Computed values

[DFT (PBE)] Co₃Nb [#123], -2% biaxial strain in the (001) plane: density of states within about 0.4 eV of the Fermi level = 1.073 states/eV per atom
[DFT (PBEsol)] RhCoAl2 [P4/mmm]: density of states within about 0.4 eV of the Fermi level = 0.390 states/eV per atom, largest spin moment on one atom = 0.019 μB, spin polarisation near the Fermi level = 12.20 %
[DFT (PBE)] MoWNbC₃ [#156], carbon-site boron (next to 3 Mo and 3 Nb), on 1 of 12 sublattice sites: density of states within about 0.4 eV of the Fermi level = 0.448 states/eV per atom
[PBE+D3(BJ)] TaMoS2Se2 [P3m1]: density of states within about 0.4 eV of the Fermi level = 0.354 states/eV per atom